DFT results

DFT-r2SCAN predicts that TiAg2 (P6/mmm) has an intraband plasma frequency of 4.78 eV, an RMS Fermi velocity of 4.47 ×10⁵ m/s, a λ × ρ0 of 9.91 ×10⁻¹⁶ Ω m², a min. plasma freq. of 4.23 eV, a maximum plasma frequency of 5.72 eV and a resistivity–mean free path product along the best axis of 7.16 ×10⁻¹⁶ Ω m². r²SCAN+rVV10 predicts that La12Co5Ir (C2/m) has an intraband plasma frequency of 2.69 eV, an RMS Fermi velocity of 2.90 ×10⁵ m/s, a λ × ρ0 of 21.6 ×10⁻¹⁶ Ω m², a min. plasma freq. of 2.15 eV, a maximum plasma frequency of 2.93 eV and a resistivity–mean free path product along the best axis of 18.3 ×10⁻¹⁶ Ω m².